Computed values

Task: estimate the r2SCAN result for the (110) surface of Zr4Al in I4/m (19.8 Å film).
Answer: work function 3.35 eV

Q: What does HISS give for the (100) surface of VW8 in I4/mmm (4.7 Å thick layer)?
A: The work function is 3.88 eV.

Q: What does r2SCAN+SOC give for the (100) surface of Zr5TiC6 in C2/m (20.8 Å film) (remark: doubtful)?
A: The work function is 4.01 eV.

Task: estimate the MS-B86bl result for the (10-10) surface of BaPd2Au in R-3m (5.3 Å thick layer).
Answer: work function 3.23 eV

Q: What does HSEsol give for the (110) surface of Sc3RuPt2 in P4/mmm (7.0 Å thick layer)?
A: The work function is 3.98 eV.

Q: What does PBEsol give for the (100) surface of TiTaMo3 in Fmm2 (9.5 Å film)?
A: The work function is 3.92 eV.

Task: estimate the PBEsol+D3(BJ)-ATM result for the (001) surface of NpSb in Fm-3m (9.2 Å thick layer).
Answer: work function 3.88 eV

Q: What does MS1 give for the (100) surface of Pd3Ni in I4/mmm (7.6 Å thick layer)?
A: The work function is 4.83 eV.